HSEsol predicts that Sc$_2$InN$_3$ (space group P$\bar{3}$m1, #164) (+3% biaxial strain in the (0001) plane, other dimensions held) has a calculated band-gap energy of 2.2 eV.